Calculated properties

tetragonal YSeS (space group I4/mmm, tetragonal) by DFT (r2SCAN) => formation energy -1.85 eV/atom
monoclinic CaAcAlS$_{4}$ (space group P2$_{1}$/m, monoclinic) by DFT (r2SCAN) => formation energy -2.05 eV/atom
tetragonal Sc$_{5}$Sn$_{2}$Sb (space group I4/mcm, tetragonal) by DFT (r2SCAN) => formation energy -0.73 eV/atom
rhombohedral Ta$_{2}$CSe$_{2}$ (space group R-3m, rhombohedral) by r2SCAN+rVV10 => formation energy -0.92 eV/atom
orthorhombic Hf$_{2}$FeSi (space group Cmcm, orthorhombic) by DFT (r2SCAN) => formation energy -0.51 eV/atom
Na3V3O8 (space group C2/m) by r2SCAN+U => formation energy -2.40 eV/atom
monoclinic TiV (space group Pm, monoclinic) by DFT (r2SCAN) => formation energy 0.02 eV/atom
Hg3Se2F2 (space group I213) by DFT (r2SCAN) => formation energy -0.90 eV/atom
monoclinic C$_{9}$H$_{9}$N (space group P2$_{1}$/c, monoclinic) by r2SCAN+rVV10 => formation energy 0.06 eV/atom
monoclinic Ba$_{2}$SrNpO$_{6}$ (space group P2$_{1}$/c, monoclinic) by r2SCAN+U => formation energy -3.25 eV/atom [experimental value: Ba2SrNpO6 (phase not stated): formation enthalpy = -3122.5 kJ/mol, or -3.2363 eV/atom (298.15 K)]
hexagonal Hf$_{5}$Si$_{3}$N (space group P6$_{3}$/mcm, hexagonal) by DFT (r2SCAN) => formation energy -1.10 eV/atom
Sr3H5F (space group Cmcm) by DFT (r2SCAN) => formation energy -1.17 eV/atom